Simulation summary

[r²SCAN] N3ZnZr6 (#11): formation energy = -1.2 eV atom⁻¹
[r²SCAN] CGa3Zr5 (#193): formation energy = -0.7 eV atom⁻¹
[r²SCAN+rVV10] MoNbO6Sr2 (#12): formation energy = -3.0 eV atom⁻¹
[HSE06] Cu2MgSe4Sn (#82): formation energy = -0.7 eV atom⁻¹
[r²SCAN+rVV10] UTaC2 (R-3m): formation energy = -0.6 eV atom⁻¹
[r²SCAN] CSe3Y4 (#139): formation energy = -1.6 eV atom⁻¹
[r²SCAN+rVV10] B2Bi4O9 (#14): formation energy = -1.8 eV atom⁻¹
[r²SCAN] B2 InY: formation energy = -0.6 eV atom⁻¹
[LDA] Pd5Sr (#191): formation energy = -0.4 eV atom⁻¹
[r²SCAN+rVV10] Ag2BeGeSe4 (I-4): formation energy = -0.4 eV atom⁻¹
[r²SCAN+U] Ba15CoCu8O24 (#1): formation energy = -2.1 eV atom⁻¹
[r²SCAN+rVV10] CuGaSe3Zn (#8): formation energy = -0.6 eV atom⁻¹
[r²SCANh] F6Mn2Sr (#162): formation energy = -3.4 eV atom⁻¹
[HSE06+D3] GeSe2 (#137): formation energy = -0.3 eV atom⁻¹; vs observed: GeSe2 (phase not stated): formation enthalpy = -90 kJ/mol (298 K)
[r²SCAN] Co2MnY2 (#64): formation energy = -0.1 eV atom⁻¹
[r²SCAN+rVV10] calcite BLuO3 (#167): formation energy = -3.4 eV atom⁻¹